Calculated properties

With r2SCAN+rVV10, we obtain for Fr4CrTe4 in I-42m a ⟨μ_spin(Cr)⟩ including induced moments of 2 μB.
With r2SCAN meta-GGA, we obtain for AuGeSe in Pca21 a reflectance dip wavelength of 470 nm and a reflectance at the dip of 47 %.